DFT results

Within r2SCAN, N-decorated O vacancy near the interface of amorphous Al$_{2}$O$_{3}$ on amorphous InGaZn$_{4}$O$_{7}$ (0.2 Å from interface 2 on the amorphous InGaZn$_{4}$O$_{7}$ side) (remark: one site in one model; shallow levels aren't counted; includes a wider rearrangement of the stack) is found to have a thermodynamically stable charge state with E$_{F}$ at the valence band maximum of amorphous InGaZn$_{4}$O$_{7}$ of 3 e and a stable charge state with the Fermi level at the conduction band minimum of a-InGaZn$_{4}$O$_{7}$ of -1 e.